Computed values

With SCAN, we obtain for ordered Na0.5Li0.5MnCl3 in R3 (remark: doubtful: it includes the strain energy of another functional's geometry) an energy of mixing from NaMnCl3 and LiMnCl3 in the R-3 structure of 4.267 meV/atom.